First-principles data

When an O atom (bonded to 1 In, 1 Ga and 1 Zn at 1.85 to 2.14 Å) in InGaZnO₄ (amorphous, low density, 5.53 g/cm³) (quenched structure 3, no defects) is calculated with HSE06 on r2SCAN geometries (remark: such values missed their lab check; a learned potential made the glass), the electric quadrupole coupling constant C_Q of the O-17 nucleus is 5.47 MHz.